Compound & System & Theory & Remark & Result \\
\hline
InGaZnO₄ (amorphous, low density, 4.75 g/cm³) & O atom (neighbours Ga at 1.85 Å (which has 4 O), Ga at 1.88 Å (4 O), In at 2.20 Å (6 O)), melt-quench model no. 6, without defects, 1 eV smearing, energy calibration from the experimental ZnO peak position & r2SCAN with a full core hole & such values missed their lab check; a learned potential made the glass & O K-edge onset energy (σ = 0.25 Mb) 532.30 eV; O K-edge absorption centroid position in the 528–548 eV window 538.44 eV; position of the 1st of 2 absorption peaks at the O K edge 535.5 eV; O K-edge XAS peak position (peak 2 of 2) 539.3 eV \\
amorphous Ga-Zn oxide (Ga:Zn = 5:1) & O atom (neighbours Ga at 1.82 Å (which has 4 O), Ga at 1.84 Å (4 O), Zn at 2.00 Å (3 O)), defect-free, quenched sample 6, 1 eV broadening, energy scale calibrated to ZnO's measured peak & r2SCAN with a full core hole & such values missed their lab check; a learned potential made the glass & O K-edge onset energy (σ = 0.25 Mb) 532.93 eV; O K-edge absorption centroid position in the 528–548 eV window 538.58 eV; position of the 1st of 4 absorption peaks at the O K edge 534.5 eV; O K-edge XAS peak position (peak 2 of 4) 538.1 eV; energy position of peak 3 of 4 in the O K-edge absorption spectrum 542.2 eV; 4th peak energy in O K-XANES (of 4 peaks) 545.3 eV \\
amorphous In-Zn mixed oxide with a molar In-to-Zn ratio of 1:3 & O atom (neighbours Zn at 1.96 Å (which has 4 O), Zn at 2.01 Å (4 O), Zn at 2.03 Å (4 O), In at 2.14 Å (5 O)), melt-quench model no. 7, without defects, 1 eV smearing, energy calibration from the experimental ZnO peak position & r2SCAN with half a core hole & such values missed their lab check; a learned potential made the glass & O K-edge onset energy (σ = 0.25 Mb) 531.83 eV; O K-edge absorption centroid position in the 528–548 eV window 538.76 eV; position of the 1st of 3 absorption peaks at the O K edge 534.6 eV; O K-edge XAS peak position (peak 2 of 3) 536.7 eV; energy position of peak 3 of 3 in the O K-edge absorption spectrum 545.4 eV \\
amorphous In-Zn oxide (In:Zn = 5:1) & O atom (neighbours In at 2.12 Å (which has 5 O), In at 2.17 Å (5 O), In at 2.22 Å (6 O)), defect-free, quenched sample 6, 1 eV broadening, energy scale calibrated to ZnO's measured peak & r2SCAN with half a core hole & such values missed their lab check; a learned potential made the glass & O K-edge onset energy (σ = 0.25 Mb) 531.13 eV; O K-edge absorption centroid position in the 528–548 eV window 537.86 eV; position of the 1st of 2 absorption peaks at the O K edge 533.3 eV; O K-edge XAS peak position (peak 2 of 2) 538.9 eV \\
amorphous Ga-Zn mixed oxide with a molar Ga-to-Zn ratio of 2:1 & O atom (neighbours Ga at 1.85 Å (which has 4 O), Ga at 1.87 Å (4 O), Ga at 2.20 Å (5 O), Zn at 2.28 Å (6 O)), melt-quench model no. 1, without defects, 1 eV smearing, energy calibration from the experimental ZnO peak position & r2SCAN with half a core hole & such values missed their lab check; a learned potential made the glass & O K-edge onset energy (σ = 0.25 Mb) 532.75 eV; O K-edge absorption centroid position in the 528–548 eV window 539.05 eV; photon energy hν of the single maximum in the O K-edge photoabsorption cross-section 536.2 eV \\
amorphous In-Ga-Zn-O (In:Ga:Zn = 2:3:1) & O atom (neighbours Ga at 1.80 Å (which has 5 O), In at 2.04 Å (6 O), Zn at 2.13 Å (6 O)), melt-quench model no. 1, without defects, 1 eV smearing, energy calibration from the experimental ZnO peak position & LAK with a full core hole on r2SCAN geometries & such values missed their lab check; a learned potential made the glass & O K-edge onset energy (σ = 0.25 Mb) 531.72 eV; O K-edge absorption centroid position in the 528–548 eV window 538.73 eV; position of the 1st of 4 absorption peaks at the O K edge 534.6 eV; O K-edge XAS peak position (peak 2 of 4) 538.8 eV; energy position of peak 3 of 4 in the O K-edge absorption spectrum 540.5 eV; 4th peak energy in O K-XANES (of 4 peaks) 545.3 eV \\
amorphous In-Ga-Zn-O (In:Ga:Zn = 5:1:3) & random O atom, non-defective & LAK with a full core hole on r2SCAN geometries & such values missed their lab check; a learned potential made the glass & mean O K-edge absorption onset over 48 sites (cross-section threshold 0.25 Mb, 1 eV broadening, calibrated to the measured ZnO peak) 531.72 eV; onset energy E_onset of the O K absorption edge at 0.25 Mb (smallest of 48 site values, 1 eV broadening, calibrated against the measured ZnO peak) 530.94 eV; upper end of the range of oxygen K-edge onsets across 48 sites (defined at 0.25 Mb, 1 eV spectral broadening, energy axis calibrated with the measured ZnO peak) 533.01 eV; 1σ spread in the O K-edge onset energy across 48 sites 0.45 eV; O K-edge XANES onset at 0.25 Mb (mean of the 6 sites with 2 In and 1 Ga nearest neighbours, broadened by 1 eV, energy scale aligned to the measured ZnO peak) 531.90 eV \\
amorphous Ga-Zn oxide (Ga:Zn = 1:2) & O atom (neighbours Zn at 1.96 Å (which has 4 O), Zn at 2.00 Å (4 O), Zn at 2.01 Å (4 O), Zn at 2.03 Å (5 O)), defect-free, quenched sample 7, 1 eV broadening, energy scale calibrated to ZnO's measured peak & r2SCAN with a full core hole & such values missed their lab check; a learned potential made the glass & O K-edge onset energy (σ = 0.25 Mb) 531.79 eV; O K-edge absorption centroid position in the 528–548 eV window 538.67 eV; position of the 1st of 4 absorption peaks at the O K edge 533.8 eV; O K-edge XAS peak position (peak 2 of 4) 535.7 eV; energy position of peak 3 of 4 in the O K-edge absorption spectrum 540.1 eV; 4th peak energy in O K-XANES (of 4 peaks) 542.7 eV \\
amorphous In-Ga-Zn-O (In:Ga:Zn = 3:2:1) & O atom (neighbours Ga at 1.83 Å (which has 3 O), Ga at 1.88 Å (4 O), Zn at 2.01 Å (4 O); 1.74 Å from the defect) at an O vacancy (charge 0; the missing O was bonded to 1 In, 1 Ga and 1 Zn; nearest metals Zn at 2.1 Å, In at 2.3 Å, Ga at 2.5 Å, Ga at 2.6 Å and Zn at 3.2 Å), 1 eV line broadening, absolute energy scale set by the measured peak of ZnO & r2SCAN with a full core hole & such values missed their lab check; a learned potential made the glass & O K-edge onset energy (σ = 0.25 Mb) 532.00 eV; O K-edge absorption centroid position in the 528–548 eV window 539.23 eV; position of the 1st of 4 absorption peaks at the O K edge 534.8 eV; O K-edge XAS peak position (peak 2 of 4) 536.9 eV; energy position of peak 3 of 4 in the O K-edge absorption spectrum 540.7 eV; 4th peak energy in O K-XANES (of 4 peaks) 544.1 eV \\
amorphous In-Zn mixed oxide with a molar In-to-Zn ratio of 1:2 & O atom (neighbours Zn at 1.94 Å (which has 4 O), Zn at 1.97 Å (3 O), Zn at 2.07 Å (4 O), Zn at 2.17 Å (5 O); 2.73 Å from the defect) at an O vacancy (charge +2; the missing O was bonded to 1 In and 3 Zn; nearest metals Zn at 2.0 Å, Zn at 2.2 Å, In at 2.4 Å, Zn at 2.7 Å and Zn at 3.3 Å), 1 eV line broadening, absolute energy scale set by the measured peak of ZnO & r2SCAN with half a core hole & such values missed their lab check; a learned potential made the glass; includes a lasting rearrangement of the glass & O K-edge onset energy (σ = 0.25 Mb) 531.11 eV; O K-edge absorption centroid position in the 528–548 eV window 538.46 eV; position of the 1st of 3 absorption peaks at the O K edge 533.2 eV; O K-edge XAS peak position (peak 2 of 3) 537.1 eV; energy position of peak 3 of 3 in the O K-edge absorption spectrum 540.9 eV \\
amorphous In-Zn oxide (In:Zn = 1:5) & O atom (neighbours Zn at 1.98 Å (which has 4 O), Zn at 1.98 Å (4 O), In at 2.18 Å (6 O), In at 2.18 Å (6 O)), defect-free, quenched sample 3, 1 eV broadening, energy scale calibrated to ZnO's measured peak & LAK with a full core hole on r2SCAN geometries & such values missed their lab check; a learned potential made the glass & O K-edge onset energy (σ = 0.25 Mb) 531.98 eV; O K-edge absorption centroid position in the 528–548 eV window 538.56 eV; position of the 1st of 3 absorption peaks at the O K edge 533.6 eV; O K-edge XAS peak position (peak 2 of 3) 537.3 eV; energy position of peak 3 of 3 in the O K-edge absorption spectrum 539.7 eV \\
amorphous In-Ga-Zn-O (In:Ga:Zn = 5:1:6) & O atom (neighbours In at 2.11 Å (which has 5 O), In at 2.17 Å (5 O), In at 2.20 Å (5 O)), melt-quench model no. 6, without defects, 1 eV smearing, energy calibration from the experimental ZnO peak position & LAK with a full core hole on r2SCAN geometries & such values missed their lab check; a learned potential made the glass & O K-edge onset energy (σ = 0.25 Mb) 531.14 eV; O K-edge absorption centroid position in the 528–548 eV window 538.18 eV; position of the 1st of 3 absorption peaks at the O K edge 532.7 eV; O K-edge XAS peak position (peak 2 of 3) 537.0 eV; energy position of peak 3 of 3 in the O K-edge absorption spectrum 544.2 eV \\
amorphous Ga2O3 & O atom (neighbours Ga at 1.83 Å (which has 4 O), Ga at 1.85 Å (4 O), Ga at 1.86 Å (5 O); 2.79 Å from the defect) at an O vacancy (charge +2; the missing O was bonded to 2 Ga; nearest metals Ga at 2.5 Å, Ga at 2.9 Å, Ga at 3.2 Å, Ga at 3.4 Å and Ga at 3.6 Å), 1 eV broadening, energy scale calibrated to ZnO's measured peak & r2SCAN with a full core hole & such values missed their lab check; a learned potential made the glass; includes a lasting rearrangement of the glass & O K-edge onset energy (σ = 0.25 Mb) 533.46 eV; O K-edge absorption centroid position in the 528–548 eV window 538.98 eV; position of the 1st of 3 absorption peaks at the O K edge 535.0 eV; O K-edge XAS peak position (peak 2 of 3) 537.4 eV; energy position of peak 3 of 3 in the O K-edge absorption spectrum 541.3 eV \\
amorphous In-Ga mixed oxide with a molar In-to-Ga ratio of 1:2 & O atom (neighbours Ga at 1.85 Å (which has 4 O), Ga at 1.89 Å (4 O), In at 2.45 Å (5 O)), melt-quench model no. 8, without defects, 1 eV smearing, energy calibration from the experimental ZnO peak position & r2SCAN with half a core hole & such values missed their lab check; a learned potential made the glass & O K-edge onset energy (σ = 0.25 Mb) 532.17 eV; O K-edge absorption centroid position in the 528–548 eV window 538.73 eV; position of the 1st of 3 absorption peaks at the O K edge 533.9 eV; O K-edge XAS peak position (peak 2 of 3) 535.5 eV; energy position of peak 3 of 3 in the O K-edge absorption spectrum 542.8 eV \\
amorphous In-Ga-Zn-O (In:Ga:Zn = 2:1:1) & O atom (neighbours Ga at 1.80 Å (which has 4 O), In at 2.09 Å (6 O), In at 2.19 Å (5 O)), melt-quench model no. 7, without defects, 1 eV smearing, energy calibration from the experimental ZnO peak position & r2SCAN with a full core hole & such values missed their lab check; a learned potential made the glass & O K-edge onset energy (σ = 0.25 Mb) 532.07 eV; O K-edge absorption centroid position in the 528–548 eV window 538.54 eV; position of the 1st of 3 absorption peaks at the O K edge 533.8 eV; O K-edge XAS peak position (peak 2 of 3) 537.0 eV; energy position of peak 3 of 3 in the O K-edge absorption spectrum 540.4 eV \\
amorphous In-Ga mixed oxide with a molar In-to-Ga ratio of 2:1 & O atom (neighbours Ga at 1.84 Å (which has 4 O), In at 2.08 Å (5 O), In at 2.19 Å (5 O); 2.13 Å from the defect) at an O vacancy (charge +2; the missing O was bonded to 2 In and 1 Ga; nearest metals Ga at 2.0 Å, In at 2.3 Å, In at 2.6 Å, Ga at 2.9 Å and Ga at 3.7 Å), 1 eV line broadening, absolute energy scale set by the measured peak of ZnO & r2SCAN with a full core hole & such values missed their lab check; a learned potential made the glass & O K-edge onset energy (σ = 0.25 Mb) 531.69 eV; O K-edge absorption centroid position in the 528–548 eV window 538.28 eV; position of the 1st of 3 absorption peaks at the O K edge 534.4 eV; O K-edge XAS peak position (peak 2 of 3) 537.8 eV; energy position of peak 3 of 3 in the O K-edge absorption spectrum 544.0 eV \\
amorphous In-Ga-Zn-O (In:Ga:Zn = 1:3:2) & O atom (neighbours Ga at 1.82 Å (which has 4 O), Ga at 1.83 Å (4 O), Zn at 1.97 Å (4 O)), melt-quench model no. 5, without defects, 1 eV smearing, energy calibration from the experimental ZnO peak position & r2SCAN with half a core hole & such values missed their lab check; a learned potential made the glass & O K-edge onset energy (σ = 0.25 Mb) 533.17 eV; O K-edge absorption centroid position in the 528–548 eV window 539.27 eV; position of the 1st of 2 absorption peaks at the O K edge 537.0 eV; O K-edge XAS peak position (peak 2 of 2) 546.2 eV \\
amorphous Ga-Zn mixed oxide with a molar Ga-to-Zn ratio of 1:5 & O atom (neighbours Zn at 1.98 Å (which has 4 O), Zn at 2.00 Å (4 O), Zn at 2.03 Å (4 O), Zn at 2.04 Å (4 O)), melt-quench model no. 4, without defects, 1 eV smearing, energy calibration from the experimental ZnO peak position & r2SCAN with a full core hole & such values missed their lab check; a learned potential made the glass & O K-edge onset energy (σ = 0.25 Mb) 532.11 eV; O K-edge absorption centroid position in the 528–548 eV window 538.35 eV; position of the 1st of 4 absorption peaks at the O K edge 534.8 eV; O K-edge XAS peak position (peak 2 of 4) 537.1 eV; energy position of peak 3 of 4 in the O K-edge absorption spectrum 542.8 eV; 4th peak energy in O K-XANES (of 4 peaks) 545.4 eV \\
amorphous In-Ga-Zn-O (In:Ga:Zn = 2:1:3) & O atom (of a hydroxyl; neighbours Zn at 2.00 Å (which has 4 O), Zn at 2.04 Å (4 O), In at 2.46 Å (6 O); H at 0.995 Å; 1.0 Å from the defect) at interstitial H (charge +1; as a hydroxyl; nearest metals Zn at 2.5 Å, Zn at 2.5 Å, Zn at 2.6 Å, In at 2.7 Å and In at 3.2 Å), 1 eV line broadening, absolute energy scale set by the measured peak of ZnO & r2SCAN with a full core hole & such values missed their lab check; a learned potential made the glass; includes a lasting rearrangement of the glass & O K-edge onset energy (σ = 0.25 Mb) 533.48 eV; O K-edge absorption centroid position in the 528–548 eV window 539.19 eV; position of the 1st of 2 absorption peaks at the O K edge 535.8 eV; O K-edge XAS peak position (peak 2 of 2) 539.2 eV \\
amorphous Ga-Zn oxide (Ga:Zn = 1:1) & O atom (neighbours Ga at 1.83 Å (which has 4 O), Ga at 1.87 Å (4 O), Zn at 2.07 Å (4 O)), defect-free, quenched sample 6, 1 eV broadening, energy scale calibrated to ZnO's measured peak & r2SCAN with half a core hole & such values missed their lab check; a learned potential made the glass & O K-edge onset energy (σ = 0.25 Mb) 532.77 eV; O K-edge absorption centroid position in the 528–548 eV window 538.78 eV; photon energy hν of the single maximum in the O K-edge photoabsorption cross-section 535.8 eV \\
amorphous In-Ga mixed oxide with a molar In-to-Ga ratio of 1:5 & O atom (neighbours Ga at 1.85 Å (which has 4 O), Ga at 1.97 Å (5 O), In at 2.07 Å (4 O)), melt-quench model no. 7, without defects, 1 eV smearing, energy calibration from the experimental ZnO peak position & r2SCAN with a full core hole & such values missed their lab check; a learned potential made the glass & O K-edge onset energy (σ = 0.25 Mb) 531.73 eV; O K-edge absorption centroid position in the 528–548 eV window 538.58 eV; position of the 1st of 2 absorption peaks at the O K edge 534.7 eV; O K-edge XAS peak position (peak 2 of 2) 539.0 eV \\
non-crystalline In₂O₃ & O atom (neighbours In at 2.09 Å (which has 4 O), In at 2.22 Å (6 O), In at 2.24 Å (6 O), In at 2.45 Å (6 O)), melt-quench model no. 7, without defects, 1 eV smearing, energy calibration from the experimental ZnO peak position & r2SCAN with a full core hole & such values missed their lab check; a learned potential made the glass & O K-edge onset energy (σ = 0.25 Mb) 531.32 eV; O K-edge absorption centroid position in the 528–548 eV window 537.89 eV; position of the 1st of 2 absorption peaks at the O K edge 533.6 eV; O K-edge XAS peak position (peak 2 of 2) 538.4 eV \\
amorphous In-Zn mixed oxide with a molar In-to-Zn ratio of 1:1 & O atom (neighbours Zn at 1.87 Å (which has 3 O), Zn at 1.94 Å (4 O), Zn at 2.03 Å (4 O), Zn at 2.14 Å (4 O); 2.28 Å from the defect) at an O vacancy (charge +2; the missing O was bonded to 1 In and 2 Zn; nearest metals Zn at 2.1 Å, Zn at 2.1 Å, In at 2.5 Å, In at 3.4 Å and Zn at 3.5 Å), 1 eV line broadening, absolute energy scale set by the measured peak of ZnO & r2SCAN with a full core hole & such values missed their lab check; a learned potential made the glass & O K-edge onset energy (σ = 0.25 Mb) 531.56 eV; O K-edge absorption centroid position in the 528–548 eV window 538.67 eV; position of the 1st of 4 absorption peaks at the O K edge 532.9 eV; O K-edge XAS peak position (peak 2 of 4) 535.0 eV; energy position of peak 3 of 4 in the O K-edge absorption spectrum 540.4 eV; 4th peak energy in O K-XANES (of 4 peaks) 546.1 eV \\
amorphous In-Ga-Zn-O (In:Ga:Zn = 10:1:1) & O atom (neighbours In at 2.09 Å (which has 5 O), In at 2.15 Å (5 O), In at 2.18 Å (6 O)), melt-quench model no. 1, without defects, 1 eV smearing, energy calibration from the experimental ZnO peak position & LAK with a full core hole on r2SCAN geometries & such values missed their lab check; a learned potential made the glass & O K-edge onset energy (σ = 0.25 Mb) 531.20 eV; O K-edge absorption centroid position in the 528–548 eV window 538.30 eV; position of the 1st of 2 absorption peaks at the O K edge 532.9 eV; O K-edge XAS peak position (peak 2 of 2) 540.1 eV \\
amorphous In-Ga-Zn-O (In:Ga:Zn = 1:3:6) & O atom (neighbours Zn at 1.85 Å (which has 3 O), Zn at 2.03 Å (4 O), Zn at 2.07 Å (4 O), In at 2.18 Å (5 O)), melt-quench model no. 8, without defects, 1 eV smearing, energy calibration from the experimental ZnO peak position & r2SCAN with a full core hole & such values missed their lab check; a learned potential made the glass & O K-edge onset energy (σ = 0.25 Mb) 531.83 eV; O K-edge absorption centroid position in the 528–548 eV window 538.63 eV; position of the 1st of 4 absorption peaks at the O K edge 533.6 eV; O K-edge XAS peak position (peak 2 of 4) 537.0 eV; energy position of peak 3 of 4 in the O K-edge absorption spectrum 539.0 eV; 4th peak energy in O K-XANES (of 4 peaks) 545.5 eV \\
amorphous In-Ga-Zn-O (In:Ga:Zn = 1:4:1) & O atom (of those within 4 Å) whose 1s level changes most at an O vacancy (charge +2) & r2SCAN with a full core hole & such values missed their lab check; a learned potential made the glass; most sites include a lasting rearrangement of the glass & mean O K-edge absorption onset over 34 sites (cross-section threshold 0.25 Mb, 1 eV broadening, calibrated to the measured ZnO peak) 532.22 eV; onset energy E_onset of the O K absorption edge at 0.25 Mb (smallest of 34 site values, 1 eV broadening, calibrated against the measured ZnO peak) 531.31 eV; upper end of the range of oxygen K-edge onsets across 34 sites (defined at 0.25 Mb, 1 eV spectral broadening, energy axis calibrated with the measured ZnO peak) 533.32 eV; 1σ spread in the O K-edge onset energy across 34 sites 0.55 eV; O K-edge XANES onset at 0.25 Mb (mean of the 4 sites with 2 Ga and 1 Zn nearest neighbours, broadened by 1 eV, energy scale aligned to the measured ZnO peak) 532.15 eV; arithmetic mean of the oxygen K-edge onsets of the 11 sites whose bonding environment is 3 Ga (defined at 0.25 Mb, 1 eV spectral broadening, energy axis calibrated with the measured ZnO peak) 532.55 eV \\
amorphous In-Ga-Zn oxide (In:Ga:Zn = 4:1:1) & O atom (of a hydroxyl; neighbours Zn at 2.12 Å (which has 5 O), In at 2.18 Å (5 O), In at 2.34 Å (6 O); H at 0.987 Å; 0.99 Å from the defect) at interstitial H (charge +1; as a hydroxyl; nearest metals In at 2.5 Å, Zn at 2.5 Å, In at 2.6 Å, In at 2.8 Å and In at 3.0 Å), 1 eV broadening, energy scale calibrated to ZnO's measured peak & r2SCAN with half a core hole & such values missed their lab check; a learned potential made the glass & O K-edge onset energy (σ = 0.25 Mb) 533.17 eV; O K-edge absorption centroid position in the 528–548 eV window 539.62 eV; position of the 1st of 2 absorption peaks at the O K edge 536.4 eV; O K-edge XAS peak position (peak 2 of 2) 539.3 eV \\
amorphous In-Zn mixed oxide with a molar In-to-Zn ratio of 2:1 & O atom (neighbours In at 2.09 Å (which has 5 O), In at 2.17 Å (5 O), In at 2.19 Å (6 O), In at 2.35 Å (6 O)), melt-quench model no. 7, without defects, 1 eV smearing, energy calibration from the experimental ZnO peak position & LAK with a full core hole on r2SCAN geometries & such values missed their lab check; a learned potential made the glass & O K-edge onset energy (σ = 0.25 Mb) 531.61 eV; O K-edge absorption centroid position in the 528–548 eV window 538.37 eV; position of the 1st of 3 absorption peaks at the O K edge 533.4 eV; O K-edge XAS peak position (peak 2 of 3) 536.3 eV; energy position of peak 3 of 3 in the O K-edge absorption spectrum 538.4 eV \\
amorphous In-Ga-Zn-O (In:Ga:Zn = 2:1:2) & O atom (neighbours Zn at 1.97 Å (which has 4 O), Zn at 2.09 Å (5 O), In at 2.10 Å (5 O), In at 2.18 Å (6 O)), melt-quench model no. 7, without defects, 1 eV smearing, energy calibration from the experimental ZnO peak position & LAK with a full core hole on r2SCAN geometries & such values missed their lab check; a learned potential made the glass & O K-edge onset energy (σ = 0.25 Mb) 531.64 eV; O K-edge absorption centroid position in the 528–548 eV window 538.51 eV; position of the 1st of 2 absorption peaks at the O K edge 534.9 eV; O K-edge XAS peak position (peak 2 of 2) 542.0 eV \\
amorphous In-Ga-Zn oxide (In:Ga:Zn = 3:1:1) & O atom (neighbours Zn at 1.96 Å (which has 4 O), Zn at 2.05 Å (4 O), In at 2.15 Å (6 O), In at 2.21 Å (6 O)), defect-free, quenched sample 5, 1 eV broadening, energy scale calibrated to ZnO's measured peak & LAK with a full core hole on r2SCAN geometries & such values missed their lab check; a learned potential made the glass & O K-edge onset energy (σ = 0.25 Mb) 531.96 eV; O K-edge absorption centroid position in the 528–548 eV window 538.28 eV; position of the 1st of 2 absorption peaks at the O K edge 534.0 eV; O K-edge XAS peak position (peak 2 of 2) 537.6 eV \\